Computed values

According to r2SCAN+rVV10, ordered CdSn0.5Si0.5P2 (I-4) has a K_0 of 76 GPa.